{"compound": "TiCp2 adsorbed on Si-terminated C54-TiSi2(111)", "method": "rev-vdW-DF2", "shortest bond from adsorbate Ti to surface Si [Å]": 2.64, "longest Ti-C bond length within the adsorbate [Å]": 2.37, "longest C-C bond length within the adsorbate [Å]": 1.43}
{"compound": "cubic Y2O3", "space_group": "Ia-3", "system": "N on O's site, charge 0, spin 1/2, about C1 symmetry, nucleus: N with 4 Y at 2.29 to 2.42 Å, part of the defect and with the most spin", "method": "HSE06 hybrid DFT", "principal ¹⁴N hyperfine value (smallest in size) [MHz]": -23.3, "principal ¹⁴N hyperfine value (middle in size) [MHz]": -24.0, "principal ¹⁴N hyperfine value (largest in size) [MHz]": 84.0, "core-polarization part of the isotropic ¹⁴N hyperfine coupling [MHz]": -36.6}